{"formula": "Sc-Co-Zn compound Sc3CoZn", "sg": "Fmmm, No. 69", "xc": "r2SCAN", "calculated VBM–CBM gap [eV]": 0.00}
{"formula": "LiTb2CuO2Se2", "sg": "P-4m2, No. 115", "xc": "r2SCAN shifted to the HSE06 gap", "remark": "4f levels left out", "energy at which direct absorption first reaches 1 per micrometre [eV]": 3.00, "calculated absorption onset relative to the band gap [eV]": 0.06, "energy at which direct absorption first reaches 10 per micrometre [eV]": 3.91, "α_direct at λ = 589 nm [per μm]": 0.00, "ideal PCE at 0.5 μm absorber thickness (direct transitions only) [%]": 4.5}
{"formula": "Sr3Zn2In3", "sg": "Cmcm", "xc": "r2SCAN", "450 nm reflectance [%]": 50, "550 nm reflectance [%]": 58, "633 nm reflectance [%]": 57, "650 nm reflectance [%]": 58}
{"formula": "Ba4GaSbO8", "sg": "Cmmm", "xc": "r2SCAN", "elastic constant C11 [GPa]": 179, "elastic constant C12 [GPa]": 72.8, "elastic constant C13 [GPa]": 32.9, "elastic constant C22 [GPa]": 190, "elastic constant C23 [GPa]": 70.9, "elastic constant C33 [GPa]": 181}
{"formula": "Y-In-Al compound Y3In2Al4", "sg": "C2/m, No. 12", "xc": "r2SCAN", "interband imaginary permittivity ε″ at 0.5 eV": 27, "interband imaginary permittivity ε″ at 0.75 eV": 25, "interband imaginary permittivity ε″ at 1 eV": 27, "interband imaginary permittivity ε″ at 1.25 eV": 26, "interband imaginary permittivity ε″ at 1.5 eV": 23, "interband imaginary permittivity ε″ at 2 eV": 21}
{"formula": "Sr-Ir-Al compound SrIrAl4", "sg": "Pmma, No. 51", "xc": "r2SCAN", "interband imaginary permittivity ε″ at 3 eV": 16, "interband imaginary permittivity ε″ at 5 eV": 7.3}
{"formula": "silver telluride (Ag3Te2)", "sg": "Ibam, No. 72", "xc": "r2SCAN", "mean Bader basin volume V_Bader of Ag [Å^3]": 19.6, "mean Bader basin volume V_Bader of Te [Å^3]": 30.8}
{"formula": "Sr-Ag-Al compound Sr3Ag2Al4", "sg": "C2/m, No. 12", "xc": "r2SCAN", "interband imaginary permittivity ε″ at 3 eV": 8.1, "interband imaginary permittivity ε″ at 5 eV": 3.4}
{"formula": "Sr3ZrV2O9", "sg": "C2", "xc": "r2SCAN+U", "energy separation to the next valence band of the same spin [eV]": 0.00}
{"formula": "chromium vanadium oxide (Cr2VO6)", "sg": "Pbcn, No. 60", "xc": "r2SCAN+U", "mean net atomic charge of Cr from Bader analysis [e]": 2.01, "mean net atomic charge of V from Bader analysis [e]": 2.38, "mean net atomic charge of O from Bader analysis [e]": -1.07}
{"formula": "barium strontium hydride (BaSr4H10)", "sg": "R-3m, No. 166", "xc": "r2SCAN shifted to the HSE06 gap", "zero-frequency electronic refractive index": 1.79, "electronic contribution to the dielectric constant": 3.22, "n(589 nm)": 1.85, "static electronic birefringence": 0.001, "optical birefringence at 589 nm": 0.001, "energy at which direct absorption first reaches 1 per micrometre [eV]": 3.37}
{"formula": "Li4Mg2HgGa", "sg": "P-4m2", "xc": "r2SCAN", "bulk resistivity times mean free path along the axis where the product is largest [×10⁻¹⁶ Ω m²]": 15.5}